Calculated properties

| crystal | space group | system | functional | remark | result |
|---|---|---|---|---|---|
| interstitial F at the (011) twin boundary in C54 TiSi2 | - | one solute atom per 1.13 nm², with a the shortest axis and c the longest | r2SCAN | not checked against measurements; the fracture surfaces are metastable; may depend strongly on the coverage | ΔW_sep per solute atom (Rice-Wang), as-cleaved solute site, negative for embrittlement -3.66 eV; segregation-induced change in ideal work of fracture per unit area, solute staying at its as-cleaved site -0.52 J m⁻²; E_seg^FS of an interstitial solute from bulk TiSi₂, solute kept at its as-cleaved position (negative = bound) -4.77 eV |
| second transition state for Ge–Si bond cleavage in Ge(SiH₃)(OH)F-SiH₃ (SiGe cluster model) by HF in aqueous solution | - | 3 further explicit waters, etchant at 1 mol/L, associative path; at this point: Ge-Si breaks | ωB97M-V/SMD//B3LYP-D4 | - | Wiberg bond order (WBO) of the germanium–silicon bond to the leaving group 0.08; central Ge atomic charge (IAO) 1.40 e; net atomic charge of the leaving Si from IAO population analysis -0.26 e |
| the gas-phase dissociative electron attachment e⁻ + Cu(MeCp)2 → Cu(MeCp) + MeCp⁻ | - | - | PBE0-D3(BJ)//ωB97X-D3(BJ) | not checked against measurements | minimum energy thermochemically required for the reaction at 0 K 0.66 eV |
| single Na atom adsorbed on graphene | - | - | r2SCAN+rVV10 | this method missed its lab check on barriers | adatom migration barrier for hopping in the most favourable direction 0.109 eV |
| amorphous In-Ga-O with In:Ga = 1:2 | - | In atom (bonded to 6 O; 2.77 Å from the defect) at an O vacancy holding two H (charge 0; as two H on metals; the missing O was bonded to 1 In and 2 Ga; nearest metals Ga at 2.0 Å, Ga at 2.2 Å, In at 2.3 Å, Ga at 2.8 Å and Ga at 3.5 Å) | r2SCAN | not checked against measurements; a learned potential made the glass; with the core hole its sign may differ | initial-state chemical shift of the In 1s binding energy from its mean in the defect-free film 0.01 eV; In 1s binding energy shift in the initial-state approximation, relative to the same atom without the defect 0.03 eV |
| amorphous mixed oxide of indium, gallium and zinc in the atomic proportions 1:4:1 | - | Ga atom (bonded to 5 O at 1.83 to 2.18 Å), defect-free, quenched sample 7 | r2SCAN with semicore states | such values missed their lab check; a learned potential made the glass | nuclear quadrupole coupling constant C_Q of ⁷¹Ga -34.3 MHz |
| ZrO2 | P21/c | baddeleyite structure, axes a < b < c, β = 99°, in tension along [100], other stresses relaxed | r2SCAN | - | interatomic distance of the most elongated Zr-O neighbor pair at 0% strain in tension 2.067 Å; interatomic distance of the most elongated Zr-O neighbor pair at 1% strain in tension 2.076 Å; interatomic distance of the most elongated Zr-O neighbor pair at 2.5% strain in tension 2.090 Å; interatomic distance of the most elongated Zr-O neighbor pair at 5% strain in tension 2.115 Å; interatomic distance of the most elongated Zr-O neighbor pair at 7.5% strain in tension 2.142 Å; interatomic distance of the most elongated Zr-O neighbor pair at 8.8% strain in tension 2.157 Å |
| V_In near the In₀.₅Ga₀.₅As/InP(001) interface, with the In₀.₅Ga₀.₅As pseudomorphic | - | 2.2 Å into the In0.5Ga0.5As from interface 1, at a site bonded to 4 As | TASK | one site in one model; a metastable level in HSE06; a broken-symmetry spin state; the same calculation in HSE06 missed its lab check | Fermi level position above the In₀.₅Ga₀.₅As VBM where the stable charge state changes between -1 and -2 0.30 eV |
| H at the Σ9 (221)[1-10] symmetric tilt grain boundary in fcc Ir | - | interstitial, 1.13 solute atoms per nm² | r2SCAN + Landauer transport | this method missed its lab check on pure metals' clean boundaries; may not be converged | change in specific resistance relative to the clean grain boundary 0.012 fΩ m²; RA 0.647 fΩ m²; electron reflection coefficient R (mean) 55.9 %; area-normalized Landauer conductance 0.8638 ×10¹⁵ S/m² |
| β-Si3N4(0001) with 6.0 NH2 and 6.0 NH per nm² | - | etch step (*N)2(*NH)SiF + HF(g) → (*N)2SiF2···*NH2 (HF adding across the Si-N back bond (to *NH); biaxially strained by +2%), 1.56 nm² cell | HSE06-D3(BJ)//r2SCAN+rVV10 | r2SCAN+rVV10 missed its lab check on barriers; a higher saddle may lie on the way | E_a (from the adsorbed state) 1.39 eV |
| polar o-Hf₀.₅Zr₀.₅O₂ with 12.5% of the cations replaced by Ce | - | (111) film at 0% biaxial strain, one quasi-random Hf14Zr14Ce4O64 cell, uniform polarization reversal with oxygen crossing the cation planes, through Pbcm | r2SCAN | the same calculation in r2SCAN+rVV10 missed its lab check; real films switch at far lower fields | theoretical intrinsic coercivity from the steepest slope of the polarization-reversal path, forward 15.2 MV/cm; intrinsic coercive field from the maximum slope of the switching path, backward 15.3 MV/cm |
| protonolysis reaction TiBr₃F(g) + HF(g) → TiBr₂F₂(g) + HBr(g) | - | - | ωB97M-V//ωB97X-D3(BJ) | this method missed its lab check on activation energies | enthalpic barrier at 298 K from infinitely separated reactants along the singlet reaction path 28.0 kJ/mol |